DFT results

DFT (PBE) gives the Na-Pt-Al compound NaPt3Al (P6/mmm, hexagonal) (remark: doubtful) a density of states within about 0.2 eV of the Fermi level of 0.330 states/eV per atom.
DFT-LDA gives AuO2 (Fmmm) (+1.5% biaxial strain in the (001) plane) a density of states within about 0.2 eV of the Fermi level of 0.896 states/eV per atom, a mean Fermi velocity of 2.426 10⁵ m/s, an energy relative to the unstrained cell of 4.264 meV/atom and a mean in-plane stress, positive in tension of 3.147 GPa.
DFT (r2SCAN) predicts that the tantalum tungsten molybdenum carbide TaW2MoC4 (Amm2, orthorhombic) has a density of states within about 0.2 eV of the Fermi level of 0.357 states/eV per atom.
LAK gives the Al-Cu compound Al2Cu (Immm, orthorhombic) a density of states within about 0.2 eV of the Fermi level of 0.344 states/eV per atom.
WC predicts that a 2D sheet of titanium tin sulfide TiSnS4 (ε_biax = -1.2% in plane) has a density of states within about 0.2 eV of the Fermi level of 0.154 states/eV per atom, an energy relative to the unstrained cell of 3.595 meV/atom and a mean in-plane stress, positive in tension of -1.098 N/m.
DFT-LDA gives the titanium tungsten nitride TiWN2 (R-3m, rhombohedral) a density of states within about 0.2 eV of the Fermi level of 0.537 states/eV per atom and a mean Fermi velocity of 6.007 10⁵ m/s.
DFT-LDA gives CuO (P42/mmc) a density of states within about 0.2 eV of the Fermi level of 0.540 states/eV per atom and a mean Fermi velocity of 3.063 10⁵ m/s.
DFT-LDA gives C2N3Ta3Zr2 (I4mm, tetragonal) a density of states within about 0.2 eV of the Fermi level of 0.337 states/eV per atom.
RPBE gives the zirconium titanium nitride ZrTiN2 (Pmmn, orthorhombic) a density of states within about 0.2 eV of the Fermi level of 0.396 states/eV per atom.
r2SCAN+SOC gives a 2D sheet of STeTi (remark: doubtful) a density of states within about 0.2 eV of the Fermi level of 0.280 states/eV per atom.
rev-vdW-DF2 gives the Co-Cu compound CoCu (Cmmm, orthorhombic) a density of states within about 0.2 eV of the Fermi level of 1.052 states/eV per atom, a mean Fermi velocity of 3.093 10⁵ m/s, a spin polarisation near the Fermi level of -68.27 % and a largest spin moment on one atom of 1.622 μB.
DFT (PBEsol) predicts that CeCu2GeSi (I4mm, tetragonal) (remark: doubtful) has a density of states within about 0.2 eV of the Fermi level of 1.054 states/eV per atom and a spin polarisation near the Fermi level of 40.34 %.
DFT (PBE) gives Ag2AsLi2Sb3Sn2 (Fmm2, orthorhombic) (under biaxial strain of -0.8% in the (100) plane) a density of states within about 0.2 eV of the Fermi level of 0.167 states/eV per atom, an energy relative to the unstrained cell of 0.716 meV/atom and a mean in-plane stress, positive in tension of -0.541 GPa.
DFT (PBEsol) gives beryllium (P6_3/mmc, hexagonal) a density of states within about 0.2 eV of the Fermi level of 0.058 states/eV per atom.
DFT (PBE) predicts that the vanadium telluride V2Te3 (R-3, rhombohedral) (under biaxial strain of +1% in the (0001) plane) has a density of states within about 0.2 eV of the Fermi level of 0.996 states/eV per atom, a spin polarisation near the Fermi level of 91.44 %, a largest spin moment on one atom of 2.048 μB, an energy relative to the unstrained cell of 1.170 meV/atom and a mean in-plane stress, positive in tension of 0.795 GPa.
DFT-LDA predicts that Ni4GeSi3 (R3) (+1% biaxial strain in the (0001) plane) has a density of states within about 0.2 eV of the Fermi level of 0.330 states/eV per atom, an energy relative to the unstrained cell of 1.839 meV/atom and a mean in-plane stress, positive in tension of 2.526 GPa.
vdW-DF predicts that PSe2Te2Y (P-6m2, hexagonal) has a density of states within about 0.2 eV of the Fermi level of 0.430 states/eV per atom.
TPSS gives hexagonal InNi2 (P6_3/mmc, hexagonal) (pressurized to 8 GPa) a density of states within about 0.2 eV of the Fermi level of 0.644 states/eV per atom.
WC predicts that the La-Sr-Bi compound LaSrBi (Imm2, orthorhombic) has a density of states within about 0.2 eV of the Fermi level of 1.106 states/eV per atom.
DFT (PBE) predicts that a sheet of NiTa2S4 (on the lattice of LiTa2S4) has a density of states within about 0.2 eV of the Fermi level of 0.530 states/eV per atom.
DFT (PBEsol) predicts that the Ta-Nb-Co compound TaNbCo6 (P4/mmm, tetragonal) (+1% strain applied along the [100] axis) has a density of states within about 0.2 eV of the Fermi level of 0.999 states/eV per atom, an energy relative to the unstrained cell of 1.000 meV/atom and a uniaxial stress, positive in tension of 2.864 GPa.
SCAN predicts that the Ti-W-Co-Al compound TiWCo3Al3 (R-3m, rhombohedral) has a density of states within about 0.2 eV of the Fermi level of 0.538 states/eV per atom, a spin polarisation near the Fermi level of -23.88 % and a largest spin moment on one atom of 1.654 μB.
DFT-LDA predicts that the Ag-Cu-Al compound AgCuAl (R3m, rhombohedral) (lattice parameters set to AgCuIn values) (remark: doubtful) has a density of states within about 0.2 eV of the Fermi level of 0.333 states/eV per atom.
PBE+U predicts that a 2D sheet of titanium(III) oxychloride has a density of states within about 0.2 eV of the Fermi level of 0.497 states/eV per atom.
DFT (r2SCAN) gives L21-AlNi2Ti a density of states within about 0.2 eV of the Fermi level of 0.791 states/eV per atom and a mean Fermi velocity of 3.102 10⁵ m/s.
DFT-LDA predicts that AgInCuSn (Pmn21) (+2.4% shear strain between [100] and [010]) has a density of states within about 0.2 eV of the Fermi level of 0.346 states/eV per atom, an energy relative to the unstrained cell of 1.258 meV/atom and a shear stress of 0.783 GPa.
DFT-LDA predicts that GeMoSi5W2 (Fmm2, orthorhombic) (under biaxial strain of +2.4% in the (001) plane) (remark: doubtful) has a density of states within about 0.2 eV of the Fermi level of 0.095 states/eV per atom.
DFT (PBEsol) gives Al4N2PAs (I-42m) a density of states within about 0.2 eV of the Fermi level of 0.191 states/eV per atom.
DFT (PBE) predicts that HfO6PbRuSn (F-43m, cubic) has a density of states within about 0.2 eV of the Fermi level of 0.295 states/eV per atom and a largest spin moment on one atom of 1.299 μB.
DFT (r2SCAN) predicts that rock-salt VC (Fm-3m) (+1% biaxial strain in the (001) plane) has a density of states within about 0.2 eV of the Fermi level of 0.556 states/eV per atom, a mean Fermi velocity of 4.782 10⁵ m/s, an energy relative to the unstrained cell of 3.955 meV/atom and a mean in-plane stress, positive in tension of 7.046 GPa.
DFT (PBEsol) gives the Co-Au-Ag-Sn compound CoAu2AgSn4 (P2/m, monoclinic) (-1% strain applied along the [010] axis) a density of states within about 0.2 eV of the Fermi level of 0.532 states/eV per atom, a spin polarisation near the Fermi level of -8.02 %, a largest spin moment on one atom of 0.326 μB, an energy relative to the unstrained cell of 0.453 meV/atom and a uniaxial stress, positive in tension of -0.694 GPa.
r2SCAN+rVV10 gives S3TeTiW (P3m1, trigonal) a density of states within about 0.2 eV of the Fermi level of 0.294 states/eV per atom, a spin polarisation near the Fermi level of 50.58 % and a largest spin moment on one atom of 0.136 μB.